Computed values

Calculations on Mn2SiO5 (C2/c) with r²SCAN yield a volumetric mass density of 4.08 g/cm3, a signed distance to the hull of all other phases (positive above) of 58 meV per atom and a crystal binding energy relative to isolated atoms of 5.54 eV per atom.

With r²SCAN+U, we obtain for Sr3VO5 (C2/m) a volumetric mass density of 5.07 g/cm3 and a signed distance to the hull of all other phases (positive above) of 69 meV per atom.